First-principles data

CeSnO4 (P4/mmm), -4.5% biaxial strain in the (001) plane, other dimensions held / HISS / computed direct gap Eg,dir 3.361 eV / strain energy 97.45 meV atom⁻¹ / mean in-plane stress σ∥ (positive = tensile) -32.51 GPa
Ti2PtNiGe2 (R3m), +1% uniaxial strain along [0001] / DD-r2SCANH / computed direct gap Eg,dir 1.553 eV
Ag2ZrCl6 (R-3), under biaxial strain of -2% in the (0001) plane / rVV10 / computed direct gap Eg,dir 2.579 eV
MgBe2ZnSe4 (P-42m) / HSEsol / computed direct gap Eg,dir 3.503 eV / directionally averaged hole effective mass (harmonic mean) 0.388 m0
CsIrSe2 (R3m) / M11 / computed direct gap Eg,dir 6.545 eV
wurtzite BeTe, at a pressure of 4 GPa / DD-r2SCANH / computed direct gap Eg,dir 3.999 eV [experiment: BeTe (F-43m) at ambient pressure: smallest direct gap 4.1 eV (298 K)]
ordered Mg0.75Zn0.25S (P-43m) / HSE06 hybrid DFT / computed direct gap Eg,dir 4.101 eV
Ag3AlGa2O6 (C2/m) / GW (G₀W₀@r2SCAN) / computed direct gap Eg,dir 2.536 eV